Calculated properties

| Formula | Case | Method | Remark | Result |
|---|---|---|---|---|
| (2×1)-reconstructed Si(100) surface with each dimer capped by one NH2 and one H and all NH2 on the same side of the row | band of the antisymmetric N-H stretch of NH2 bonded to Si (one mode per cell) at the reacting site after the step N-H* + SiMe3(NMe2) → N-SiMe3* + HNMe2, 1.2 nm² cell | DFT (PBEsol) | the product may have lower forms | average interatomic distance in the bonds that stretch 1.025 angstrom |
| α-cristobalite SiO2(101) with 4.9 single silanols per nm² | band of the O-H stretch of OH bonded to Hf (the highest in wavenumber of 3 such; one mode per cell) at the reacting site before the step Hf-O-H* + SiH3(NiPr2) → Hf-O-SiH3* + HNiPr2 (earlier: HfCl4 binds at O-H and loses Cl as HCl, then H2O replaces the grafted group's Cl with OH, releasing HCl (three times)), 1.6 nm² cell | r²SCAN+rVV10 | - | average interatomic distance in the bonds that stretch 0.954 angstrom; k∥ (Cartesian, interatomic, along the bond) 53.3 eV/Å² |